Computed values

- In5AlAs2Sb4 in P1, neutral Sb vacancy (site 4 of 4), 36-atom cell, from the pure elements: r2SCAN (remark: doubtful) formation energy 3.00 eV
- Pt7Ag5 in Pmm2, orthorhombic, neutral platinum vacancy (VPt) (site 2 of 5), 36-atom cell, Pt-rich growth conditions: HSE06 (remark: doubtful: it includes the strain energy of another functional's geometry) formation energy 0.98 eV
- CuTiGe in P6_3mc, hexagonal, neutral copper-on-germanium antisite (CuGe), 36-atom host supercell, chemical potentials taken from the elemental phases: PET-OMAD-S (machine-learned potential) formation energy 1.24 eV
- Mn2FeTaO6 in R3, rhombohedral, neutral manganese vacancy (VMn) (site 2 of 2), 40-atom host supercell, chemical potentials taken from the elemental phases: r2SCAN formation energy 2.83 eV
- MnCu2O5 in C2/m, monoclinic, neutral copper vacancy (VCu) (4-fold site), 32-atom host supercell, chemical potentials taken from the elemental phases: PBEsol (remark: doubtful) formation energy 2.21 eV
- HfCo5 in F-43m, cubic, neutral cobalt vacancy (VCo) (16-fold site), 24-atom cell, Co-rich growth conditions: PBEsol formation energy 2.02 eV
- Pb7S3Se3Te in P1, triclinic, neutral tellurium self-interstitial (Te_{i}), 28-atom host supercell, chemical potentials taken from the elemental phases: SCAN+rVV10 (remark: doubtful: it includes the strain energy of another functional's geometry) formation energy 1.95 eV
- Ir3Ge in I4/mcm, tetragonal, neutral iridium vacancy (VIr) (13-fold site), 32-atom cell, Ir-rich growth conditions: rMS-RPBEl (remark: doubtful: it includes the strain energy of another functional's geometry) formation energy 1.63 eV
- Hf2WIrO8 in Cmmm, orthorhombic, neutral tungsten-on-hafnium antisite (WHf), 24-atom host supercell, chemical potentials taken from the elemental phases: r²SCAN+D3(BJ) formation energy 5.62 eV
- CaY2Pd in P4/mmm, neutral Ca vacancy, 32-atom cell, from the pure elements: N12 (remark: doubtful: it includes the strain energy of another functional's geometry) formation energy 1.45 eV
- NiAuZn6 in P4/mmm, tetragonal, neutral interstitial oxygen (O_{i}), 32-atom host supercell, chemical potentials taken from the elemental phases: r2SCAN (remark: doubtful: the cell's symmetry or starting geometry may have kept it from a lower structure) formation energy 0.23 eV
- NiAgCu2Al6 in Cm, monoclinic, neutral aluminum vacancy (VAl) (site 4 of 6), 30-atom host supercell, chemical potentials taken from the elemental phases: optB88-vdW (remark: doubtful: it includes the strain energy of another functional's geometry) formation energy 0.62 eV
- AgInSn in P2/m, monoclinic, neutral indium-on-tin antisite (InSn), 24-atom host supercell, chemical potentials taken from the elemental phases: r2SCAN formation energy -0.26 eV
- Ga7P4As3 in Cm, neutral As-on-Ga antisite (site 7 of 7), 42-atom cell, from the pure elements: HSE06 (remark: doubtful: it includes the strain energy of another functional's geometry) formation energy 2.80 eV
- LaMnAl3 in Pm-3m, cubic, neutral aluminum-on-lanthanum antisite (AlLa), 40-atom host supercell, chemical potentials taken from the elemental phases: HSE06 (remark: doubtful: it includes the strain energy of another functional's geometry) formation energy 3.80 eV
- MgCd3S2Se2 in Amm2, orthorhombic, neutral sulfur vacancy (VS) (next to 2 Cd and 2 Mg), 32-atom host supercell, chemical potentials taken from the elemental phases: HSE06 formation energy 3.63 eV